formula, symmetry, functional, remark, ω_max(Γ) [1/cm]
Hg2MgTe3, P-3m1, BEEF-vdW, without LO-TO splitting, 173
Cu₄MnTe₄, I4̄2m, SevenNet-0 (machine-learned potential), without LO-TO splitting, 185
MgBeGe₂P₄, I4̄, PET-OMat-S (machine-learned potential), without LO-TO splitting, 520
Mn₄AuC₂As, P6̄m2, GGA-PBEsol, without LO-TO splitting, 635